DFT results

interstitial As at the Σ5 (210)[001] symmetric tilt grain boundary in diamond-cubic Si, most stable site, charge 0, one solute atom per 0.99 nm² by r²SCAN -> shortest As–Si interatomic distance involving the solute 2.28 Å, Bader charge of the As solute -0.96 e, local magnetic moment of the As solute from Hirshfeld analysis 0.39 Bohr magnetons, As solute Voronoi volume 21.8 Å3